Computed values

When Mg2Zn3S4Se [R3m] is calculated with PBEsol, the enthalpy of formation is -1.02 eV atom⁻¹.